First-principles data

Within HSE06 on r²SCAN geometries, an O atom (bonded to 2 In and 1 Ga; 3.57 Å from the defect) at interstitial H (charge -1; as a hydroxyl; nearest metals Zn at 2.5 Å, In at 2.6 Å, In at 2.7 Å, In at 2.7 Å and In at 2.7 Å) in InGaZnO4 quenched into the amorphous state at 3 K ps⁻¹ (remark: such values missed their lab check; a learned potential made the glass; metals trap two of the electrons, and in HSE06 such forms are almost never as stable as charge +1; includes a lasting rearrangement of the glass) is found to have a ¹⁷O NMR quadrupolar coupling parameter C_Q of 6.29 MHz. Se replacing N at a screw-type threading dislocation with a c-type Burgers vector in Ga1 N1 [P6_3mc, No. 186] (Burgers vector [0001], line along [0001], lowest core structure found, one defect per 10.4 Å of line) was studied in HSE06 on r²SCAN geometries (remark: the same calculation in r2SCAN missed its lab check in Si), where its segregation energy to the dislocation with E_F at VBM + 1.36 eV, sign chosen so that positive means attraction equals 2.20 eV and its segregation energy to the dislocation with E_F at VBM + 3.07 eV, sign chosen so that positive means attraction equals 3.28 eV. Within r²SCAN+rVV10, a free-standing (001) slab of monoclinic (P21/c) ZrO2 with 6 cation layers (2×1 cell, bare, doped with 1 Mg for Zr and 1 O vacancy per 54 Å² cell, dopants in the middle layers) (remark: not checked against measurements; the doped film is only metastable) is found to have a mean effective co-ordination number of magnesium of 4.9, an average nearest-neighbor bond length of Mg of 2.041 angstrom, a ⟨q_Bader⟩ of Mg of 1.69 e, a distance from the O vacancy to the nearest Mg atom of 2.30 angstrom and a mean change of the bond vectors well away from the dopants of 0.13 angstrom. the aqueous conversion of [Ti(HPO4)2(OH)2(H2O)]²⁻ (distorted octahedral, singlet, ligand bound by 3 phosphoryl O, protonated at phosphoryl O ×2) to [Ti(HPO4)2(OH)2]²⁻ (trigonal bipyramidal, singlet, ligand bound by 3 phosphoryl O, protonated at phosphoryl O ×2) (balanced by liquid water; ligand, in any protonation state: phosphate) was studied in PBE0-D3(BJ)/SMD//B3LYP-D4 with no outer waters (remark: not checked against measurements), where its standard Gibbs energy change at 25 °C equals -6.4 kJ/mol. Within DFT-PBEsol, vacancy-compensated Er-doped Pca2₁ ZrO2, Er on 6.25% of cation sites and vacancies on 1.56% of O sites (clamped to the polar phase's (001) plane at -2% biaxial strain, in its own lowest orientation, one quasi-random Zr30Er2O63 cell) (remark: not checked against measurements) is found to have a smallest of the three pseudocubic lattice parameters of 4.963 angstrom, an intermediate pseudo-cubic cell parameter of 5.159 angstrom and a max(a_pc, b_pc, c_pc) of 5.289 angstrom. Within PBEsol on rescaled r²SCAN geometries, an unsupported Ø 0.45 nm nanowire with [110] axial orientation, made of Al1 Os1 [Pm-3m, No. 221] (5 atoms per repeat, as Al3Os2) (remark: partly reconstructed from the ideal cut) is found to have a largest local magnetic moment on any atom of 0.16 μB, a lowest signed atom-resolved magnetic moment (positive along the largest moment) of 0.01 μB and a signed sum of atomic magnetic moments in the 5-atom cell of 0.27 μB. The reaction O-SnBr3* + NH3 → O-SnBr2(NH2)* + HBr (co-reactant's ligand exchange; following O-H* + SnBr4 → O-SnBr3* + HBr; the grafted Sn is bonded to one O of the surface) on α-cristobalite SiO2(101) slab with 4.9 single Si–OH groups per square nanometer of surface (1.63 nm² cell) was studied in HSE06-D3(BJ)//r²SCAN+rVV10 (remark: not checked against measurements), where its reactant E_ad (negative for exothermic adsorption) equals -1.21 eV, its E_rxn (non-interacting reactants to non-interacting products) equals 0.76 eV, its energy of reaction ΔE_r at the most favourable site studied (reactants and products both separated) equals 0.72 eV, its ΔE_rxn from separated reactants to products still adsorbed on the surface equals 0.26 eV and its desorption energy of the gaseous byproduct equals 0.50 eV. CH3CH* dissociation to CH3C* and H* on C54-phase TiSi2(131) with mixed Si/Ti termination (indexed with a < b < c) was studied in harmonic transition-state theory on rev-vdW-DF2 (remark: this method missed its lab check on barriers), where its log10 of the rate constant of the forward reaction in s⁻¹ at 200 °C equals 5.8, its log10 of the rate constant of the forward reaction in s⁻¹ at 300 °C equals 7.1, its log10 of the rate constant of the forward reaction in s⁻¹ at 400 °C equals 8.0 and its lg(k_rev/s⁻¹) at 300 °C, site-normalised, unit coverages equals 8.8. Within DFT-r2SCAN, a Ga atom (bonded to 4 O; 2.86 Å from the defect) at an O vacancy (charge +2; the missing O was bonded to 2 In and 1 Ga; nearest metals Ga at 2.1 Å, In at 2.2 Å, In at 2.4 Å, Ga at 2.9 Å and Ga at 3.4 Å) in amorphous In-Ga-O with In:Ga = 1:2 (remark: such values missed their lab check; a learned potential made the glass) is found to have a ⁷¹Ga NMR quadrupolar coupling parameter C_Q of -14.4 MHz and an asymmetry parameter η of the electric field gradient tensor of 0.41. Within r²SCAN+rVV10, a surface Ta atom (bonded to 5 N and H, and to C of the adsorbate; 0.7 Å below the adsorbate-free surface's top heavy atom; one of 2 alike) beside intact adsorbed GaMe3 on clean (100) facet of the cubic polymorph of TaN (distorted structure) (coverage 0.65 per nm²) (remark: the thin slab distorts; the surface is metastable, as it has a lower form) is found to have a min. Ta-N bond distance of 2.18 angstrom, a maximum Ta–N bond length of 2.34 angstrom, an internuclear distance of the tantalum-hydrogen bond of 2.24 angstrom and a substrate–adsorbate bond distance d(Ta–C) of 2.61 angstrom. The reaction CCl4(g) → CCl3* + Cl* (dissociative adsorption; CCl3 goes to the As atom and Cl to the Ga atom) at a threefold atom at the trench's edge and the dimer atom that it bears (bare Ga and bare As) on clean GaAs(001)-(2×4)β2 (2.55 nm² cell) was studied in r²SCAN+rVV10 (remark: a carrier lies partly on the slab's underside; a structure isn't fully relaxed; its electronic state is in doubt), where its zero-point correction to E_a from the adsorbed state equals -0.01 eV and its ZPE(TS) − ZPE(separated reactants) equals 0.00 eV. A zinc divacancy in sphalerite (ZnS) (charge -2) was studied in DFT-r2SCAN (remark: such values missed their lab check, which had only other elements), where its ΔE_B(S 2p) w.r.t. perfect bulk (initial-state approx., 1 atom, 3.9 Å from defect center) equals -1.54 eV, its initial-state Zn 2p BE shift vs. the perfect crystal (avg. of 2 atoms, 4.2 Å from defect center) equals -0.94 eV, its initial-state Zn 2p BE shift vs. the perfect crystal (avg. of 2 atoms, 4.9 Å from defect center) equals -0.95 eV, its initial-state Zn 2p BE shift vs. the perfect crystal (avg. of 2 atoms, 5.0 Å from defect center) equals -0.84 eV, its ΔE_B(Zn 2p) w.r.t. perfect bulk (initial-state approx., 1 atom, 5.6 Å from defect center) equals -0.86 eV and its ΔE_B(Zn 2p) w.r.t. perfect bulk (initial-state approx., 1 atom, 6.0 Å from defect center) equals 0.18 eV. Within DFT-r2SCAN, Sc diffusion by exchange with a vacancy in N1 Ti1 [Fm-3m, No. 225] (on Ti's site, paired with a vacancy of Ti, rich limits set by the pure elements or spontaneous vacancies, ignoring other compounds) (remark: this method missed its lab check; diffusion in real samples may be far faster) is found to have an E_a for diffusion, equilibrium c_v, Ti-rich of 6.12 eV and an E_a for diffusion, equilibrium c_v, N-rich of 3.91 eV. Within DFT-r2SCAN, a H interstitial defect adjacent to substitutional Zr on the La site in A-La2O3 (charge +2, C1 symmetry, local vibrational mode: the 3rd highest of 3 found about its light atoms, a bend or wag of H across its bond to O) (remark: the structure may be metastable in r2SCAN; further local modes may be missing) is found to have a H→D isotope shift of the defect's harmonic vibrational frequency of -250.0 cm⁻¹ and a ν(H)/ν(D) (harmonic, H → D at the defect) of 1.381. Within r²SCAN+rVV10, HBr on fluorinated α-Al2O3(1-102), terminal F density 8.2 nm⁻², bridging F density 8.2 nm⁻² (coverage 0.82 per nm², intact) (remark: the surface is metastable, as it has a lower form) is found to have a sum of the net atomic Bader charges over the adsorbate of 0.03 e and an adsorption-induced change in vacuum level, ΔE_vac of -0.10 eV. A Si atom (bonded to 1 H at 1.50 Å and 3 O at 1.60 to 1.71 Å; bonded to the added H; 2.6 Å into the amorphous SiO2 from the electrode's outer plane) at H on O's site (2.0 Å into the amorphous SiO2 from the electrode's outer plane) in a stack of amorphous SiO2 layer between (001)-oriented TiN electrodes with an additional 1.7 oxygen atoms per square nanometre was studied in PBEsol ΔSCF on r²SCAN geometries (remark: atoms' shifts narrowly missed their lab check; one small model of the interface; the shift's zero is unsure by a few tenths of an eV; the frozen core made Si's shifts 12% too large in test molecules), where its Si 2p XPS peak shift toward higher binding energy relative to the mean line of defect-free a-SiO2 at 3–5.5 Å from the metal equals -0.77 eV, its initial-state Si 2p binding-energy shift with respect to the mean peak position 3–5.5 Å from the metal in amorphous SiO2 without the defect equals -0.15 eV and its core-hole screening contribution to the Si 2p binding energy shift, referenced to the average over sites 3–5.5 Å from the metal in defect-free a-SiO2 equals -0.62 eV. Within r²SCAN+rVV10, Ta impurity at the coincidence-matched Mo(110)/bilayer-graphene heterointerface (one solute atom per 1.12 nm², matched at 16:22 surface cells, rotated by 6.2°, graphene strained by -0.1% and -2.6%) (remark: not checked against measurements; an idealized interface, with no sites tried inside the graphene) is found to have a free-surface segregation energy from a substitutional site in bulk Mo (negative if bound) (solute on the graphene fracture surface) of 7.17 eV. Within DFT-r2SCAN, a Zn atom (bonded to 4 O; 3.54 Å from the defect) at interstitial H (charge -1; as a hydroxyl; nearest metals Zn at 2.5 Å, Zn at 2.5 Å, In at 2.6 Å, In at 2.9 Å and In at 3.1 Å) in amorphous In-Zn oxide (In:Zn = 1:1) (remark: not checked against measurements; a learned potential made the glass; it may ionize in a larger cell; metals trap two of the electrons, and in HSE06 such forms are almost never as stable as charge +1; includes a lasting rearrangement of the glass; without the cell's charged background, about 0.2 eV higher per unit of positive charge; with the core hole its sign may differ) is found to have a Zn 1s XPS binding energy shift (initial-state approximation) referenced to the mean of all Zn sites in the defect-free film of 0.07 eV and a Zn 1s binding energy shift in the initial-state approximation, relative to the same atom without the defect of -0.01 eV. solid Rh(C12H15Si)(cod) (C12H15Si has SMILES C[Si](C)(C)[c-]1ccc2ccccc21) (molecular crystal, space group Pbca, 8 formula units per primitive cell, hypothetical packing copied from the Co analogue) was studied in rev-vdW-DF2, where its density ρ equals 1.499 g/cc, its shortest unit-cell edge equals 6.579 angstrom, its lattice constant along the cell axis of intermediate length equals 17.365 angstrom and its maximum cell length equals 30.901 angstrom. gaseous CrO2Me2 (name: dimethyldioxochromium) was studied in G0W0@ωB97X-D3(BJ)//ωB97X-D3(BJ) (remark: not checked against measurements), where its binding energy of occupied level 13, counted from the highest, with levels of like energy grouped equals 28.4 eV. the pre-reactive complex for gas-phase ligand exchange between MoOF4 and Al(C2H5)3 to form MoO(C2H5)F3 and Al(C2H5)2F (singlet) was studied in r²SCAN-D4//ωB97X-D3(BJ) (remark: not checked against measurements), where its H_rel (298 K, separated reactants as zero) equals -44.8 kJ/mol. Within HSE06 on r²SCAN+rVV10 geometries, ZrO2 (polar orthorhombic, No. 29) doped with Sr and Mo on 3.12% and 3.12% of the cation sites respectively (stress-free, one quasi-random Zr30SrMoO64 cell, uniform polarization reversal with the polar and spacer layers swapping roles) (remark: not checked against measurements) is found to have an energy barrier to polarisation reversal, ΔE_b of 23.2 meV per formula unit. Within binary-encounter-Bethe (BEB) theory on Hartree-Fock orbitals with an ωB97M-V threshold, gaseous SiHMeCl2 (name: dichloro(methyl)silane) (remark: this method missed its lab check) is found to have a peak value of the total electron ionisation cross-section Q_ion of 12.0 Å². Within HSE06 ΔSCF on r²SCAN geometries, substitutional N on the Se site adjacent to substitutional Al on the Zn site in Se1 Zn1 (charge 0, atom: N with 1 Al at 1.85 Å and 3 Zn at 2.02 Å, part of the defect) (remark: such values missed their lab check) is found to have a ΔE_B(N 1s) relative to N_Se (q = -1) of 0.81 eV. B on Mg's site in MgO [Fm-3m] (net spin 1 μB at charge 0 and 0 μB at charge -1) was studied in DFT-HSE06 (remark: one vibration describes it poorly; from an extrapolated curve; such values missed their lab check), where its Huang–Rhys factor for lattice relaxation after the charge-state change 0 → -1, evaluated in charge state -1 equals 30. A Ga atom (with a share of the trapped electrons; neighbours O at 1.88, 1.90 and 1.92 Å; nearest metal In at 2.58 Å; 1.55 Å from the defect) at an O vacancy with one H 4.2 Å away (charge -1; as H on metal; the missing O was bonded to 1 In and 3 Zn; the metals nearest to the vacant site are Ga at 1.5 Å, In at 1.8 Å, Zn at 2.5 Å, Zn at 2.6 Å and Zn at 3.3 Å) in amorphous In-Ga-Zn oxide (In:Ga:Zn = 1:1:4) was studied in DFT-r2SCAN (remark: such values missed their lab check; a learned potential made the glass; metals trap two of the electrons, and in HSE06 such forms are almost never as stable as charge +1), where its ⁷¹Ga NMR quadrupolar coupling parameter C_Q equals -21.9 MHz and its asymmetry parameter η of the electric field gradient tensor equals 0.71. W-doped Zn2SnO4 (P4122), 25% W_Sn, 3.1×10²¹ cm⁻³ (periodic array of neutral dopants, at the undoped r2SCAN lattice, no spin-orbit coupling) was studied in HSE06 on r²SCAN geometries (remark: not checked against measurements), where its valence-band shift ΔE_v relative to the undoped crystal, aligned at the host cores equals -0.014 eV, its remaining spectral weight at the top of the valence band equals 96 %, its W-projected weight of the valence-band edge equals 0.3 %, its minority-minus-majority spin splitting of the valence band maximum (VBM) equals 0.029 eV, its ΔE_C on doping (host-core aligned) equals 0.271 eV and its CBM spectral weight equals 88 %. A C atom (in CO; bonded to O, and to Al of the surface) of the adsorbed product of the step Ni(CO)4 → Ni(CO)3* + CO* on bare (111)-oriented aluminum surface (coverage 0.91 per nm²) was studied in RPBE ΔSCF on r²SCAN+rVV10 geometries (remark: its lab check passed, but had no case like this; the product may have lower forms), where its BE(C 1s) relative to the Fermi edge with single-line experimental calibration equals 285.55 eV. substitutional carbon (C_O) with additional hydrogen near the a-Al2O3/a-InGa3Zn2O8 heterointerface (5.9 Å into the amorphous InGa3Zn2O8 from interface 1) was studied in DFT-HSE06 (remark: one site in one model; one charge is only metastable; the glass itself may hold the carrier; the passivant doesn't stay bonded at the defect; includes a wider rearrangement of the stack; an unsure charge correction; its depth differs with its charge; this method missed its lab check), where its (+7/+5) charge transition level above the VBM of amorphous InGa3Zn2O8 equals 3.04 eV. Within TASK on r²SCAN geometries, N-doped CdTe (F-43m, 2.3×10²⁰ cm⁻³, 1.56% of Te sites substituted) (periodic array of neutral dopants, at the undoped r2SCAN+rVV10 lattice, no spin-orbit coupling) (remark: not checked against measurements) is found to have a Fermi level position below the valence band maximum of the undoped host at the same hole concentration with a jellium background of 0.081 eV. Within PBEsol with a finer k-mesh on r²SCAN+rVV10 geometries, a metal-ferroelectric-metal stack of (111)-oriented Pca2_1 HfO2 and Ni(111) electrodes at zero bias (6 cation planes thick, fcc Ni strained to fit the film, abrupt single-domain model, polarization counted from cubic fluorite) (remark: the same calculation in HSE06 missed its lab check) is found to have a φ_Bn at the interface where P points from the electrode into the film of 1.77 eV, a Schottky barrier for electrons Φ_Bn (P toward the contact) of 1.80 eV, a hole SBH at the interface on the tail side of the polarization vector of 2.58 eV and a hole Schottky barrier height with polarization pointing toward the interface of 2.55 eV. the reaction Rh(CO)* → Rh* + CO* on Si-terminated MnP-type RhSi(011) (axes b < a < c) precovered with 15.2 Si per nm² (1.58 nm² cell) was studied in RPBE//rev-vdW-DF2 (remark: the surface itself rearranges; the clean surface was searched harder than the layer; the top lies below the separated reactants or products), where its difference in gas-referenced transition-state energy between the covered and clean surfaces (covered − clean) equals -1.04 eV.